OH-terminated α-cristobalite SiO2(101) (4.9 single silanols/nm²), etch step (*CH2)2(*O)SiF + CH3F(g) → (*CH2)(*O)SiF2 + *CH2(CH3) (CH3F breaking the Si-C back bond; CH2 in place of two of the site's O neighbours), 1.63 nm² surface cell by ωB97M-V//r2SCAN+rVV10 with a CCSD(T) cluster correction (remark: r2SCAN+rVV10 missed its lab check on barriers) => energy barrier from the adsorbed state 3.72 eV, transition-state energy relative to the separated reactants 3.29 eV, energy barrier for the back reaction 2.14 eV
Si(100)(2×1) with two F atoms per dimer (one on each Si), etch step (*Ge)(*Si)(*SiF)SiF + HF(g) → (*Si)(*SiF)SiF2 + *GeH (HF breaking the Si-Ge back bond; Ge in place of one of the site's Si neighbours), 1.18 nm² surface cell by rev-vdW-DF2//r2SCAN+rVV10 (remark: r2SCAN+rVV10 missed its lab check on barriers) => activation energy E_a with respect to the adsorbed reactant state 1.37 eV, transition-state energy relative to the separated reactants 1.04 eV, energy barrier for the reverse reaction 1.54 eV
amorphous TiO2 with 4.1 OH per 100 Å² of surface, reaction C3H9Si* + H2O → C3H10OSi + H* at a full inhibitor layer of (dimethylamino)trimethylsilane (bound by SiMe3(NMe2) + H* → SiC3H9* + C2H7N; 3.4 per nm²), 1.46 nm² supercell by optB88-vdW//r2SCAN+rVV10 (remark: r2SCAN+rVV10 missed its lab check on layers' densities and losses; one patch of a glass that a learned potential made) => reaction barrier from the adsorbed state 1.23 eV, transition-state energy relative to the separated reactants 0.78 eV, ΔE_rxn (separated reactants → adsorbed products) -0.39 eV, E(separated products) − E(separated reactants) 0.79 eV, by-product desorption energy 1.18 eV
a-Si3N4 slab terminated by NH2 (4.3 nm⁻²) and NH (4.3 nm⁻²), reaction C4H7O2* + H* → C3H8 + CO2* at a full inhibitor layer of butanoic acid (bound by nPrCOOH + NH2* → C4H7O2* + NH3; 4.3 per nm²), 1.16 nm² supercell by ωB97M-V//r2SCAN+rVV10 (remark: r2SCAN+rVV10 missed its lab check on layers' densities and losses; its edge-sharing tetrahedra may be unusually reactive; one patch of a glass that a learned potential made; the slab has a lower form) => ΔE‡ 4.01 eV, reaction energy with products adsorbed 0.40 eV, reaction energy after desorption of the gaseous product 0.76 eV, by-product desorption energy 0.35 eV
amorphous SiOCN with 11 at.% H (Si40O40N18C10H14 model), reaction Si-N + H2O → Si-OH + H-N of one molecule with one Si-N bond, attack at Si bearing 2 O and 2 N, one 1.76 Å bond chosen as representative, leaving N attached to 3 Si with its other bonds 119° and 124° from it by r2SCAN on r2SCAN+rVV10 geometries (remark: barely checked against measurements; the glass is a bond-switching model; probably about 0.2 eV too low, to judge by coupled cluster on molecules) => activation barrier ΔE‡ referenced to the molecule's most stable precursor state at the bond 2.05 eV
Ge(100)(2×1) with two H atoms per dimer (one on each Ge), etch step (*Ge)2(*GeH)GeH + HF(g) + NH3(g) → (*Ge)2(*GeH)GeF + H2(g) + NH3(g) (HF replacing H, with NH3 as the proton's relay), 1.28 nm² surface cell by rev-vdW-DF2//r2SCAN+rVV10 (remark: r2SCAN+rVV10 missed its lab check on barriers) => activation energy E_a with respect to the adsorbed reactant state 1.13 eV, transition-state energy relative to the separated reactants 0.18 eV, E(TS) − E(adsorbed products) 1.03 eV
H-covered Si(001)-2×1, reaction GeH2(g) + H* → GeH3* (insertion in a surface bond) at a surface Ge atom next to Si, 2.36 nm² cell by rev-vdW-DF2//r2SCAN+rVV10 (remark: not checked against measurements) => energy barrier measured from the adsorbed state 0.16 eV, transition-state energy relative to the separated reactants -0.83 eV, activation energy for the back reaction 1.29 eV
amorphous SiBCN with 8 at.% H (Si28B24N54C8H10 model), reaction B-C + H2 → B-H + H-C of one molecule with one B-C bond, at the bond with the most stable TS found by r2SCAN+rVV10 (remark: barely checked against measurements; the glass is a bond-switching model; this glass's gap and easiest reactions may be those of defects; probably about 0.2 eV too low, to judge by coupled cluster on molecules) => activation barrier ΔE‡ referenced to the molecule's most stable precursor state at the bond 0.61 eV
hydroxylated monoclinic HfO2(-111), with 2.3 terminal OH and 2.3 bridging OH per nm², reaction O-H* + SiMe3(OEt) → O-SiMe3* + EtOH (first ligand exchange), 1.31 nm² cell by ωB97M-V//r2SCAN+rVV10 (remark: r2SCAN+rVV10 missed its lab check on barriers; a higher saddle may lie on the way; other bonds change too) => activation barrier relative to an intermediate 1.04 eV, transition-state energy relative to the separated reactants -0.45 eV, reverse barrier from an intermediate 0.81 eV, overall activation energy, largest rise from any state to a later one, with desorption included 1.13 eV
amorphous Ta2O5 with 4.7 OH per 100 Å² of surface, reaction O-H* + Hf(MeCp)2Me(OMe) → O-Hf(MeCp)2Me* + MeOH (Hf(MeCp)2Me(OMe) = methoxo(methyl)bis(methylcyclopentadienyl)hafnium), 1.27 nm² supercell by HSE06-D3(BJ)//r2SCAN+rVV10 (remark: r2SCAN+rVV10 missed its lab check on barriers; one patch of a glass that a learned potential made; the adsorbed molecule has a nearly broken bond; the slab has a lower form) => reaction barrier from the adsorbed state 0.75 eV
Ru(0001) with 8.9 F per nm² on its terrace, etch step *RuF4 + *F → RuF5(g) (the Ru is an adatom, and takes F from the terrace), 1.01 nm² cell by r2SCAN+rVV10 (remark: not checked against measurements) => E_a from the initial state of the path 0.68 eV, reverse reaction barrier with the products still adsorbed 0.67 eV
clean W(110), reaction MoOF4 → MoF4* + O* at a full inhibitor layer of acetic acid (bound by AcOH → C2H3O2* + ½ H2; 7.4 per nm²), 1.48 nm² supercell by rev-vdW-DF2//r2SCAN+rVV10 (remark: not checked against measurements; from a constrained structure, not a true saddle; the adsorbed precursor is ionized, so this holds only at about one per cell; the inhibitors move aside, over an unknown barrier) => reaction barrier from the adsorbed state 2.86 eV
clean Mo(110), reaction HBpin → B(pin)* + H* (HBpin = pinacolborane), 1.12 nm² supercell by r2SCAN+rVV10 (remark: this method missed its lab check on barriers) => reaction barrier from the adsorbed state 0.07 eV, transition-state energy relative to the separated reactants -2.05 eV
otherwise H-passivated 4H-SiC(0001) surface with bilayer-high steps, reaction H(g) + Cl* → HCl(g) (abstraction by a radical) at a surface C atom at a step's edge, H on an adjacent C, 2.62 nm² surface cell by rev-vdW-DF2//r2SCAN+rVV10 (remark: r2SCAN+rVV10 missed its lab check on barriers) => energy barrier measured from the adsorbed state 0.02 eV, transition-state energy relative to the separated reactants -0.07 eV, reverse activation barrier measured from the adsorbed final state 1.48 eV, overall activation energy, largest rise from any state to a later one, with desorption included 0.16 eV
amorphous Al2O3 with 7.2 OH per 100 Å² of surface, reaction AcOH → OAc* + H* (by O-H scission; AcOH = acetic acid), 1.11 nm² supercell by rev-vdW-DF2//r2SCAN+rVV10 (remark: r2SCAN+rVV10 missed its lab check on barriers; includes a surface proton's move; one patch of a glass that a learned potential made; the slab has a lower form) => reaction barrier from the adsorbed state 0.30 eV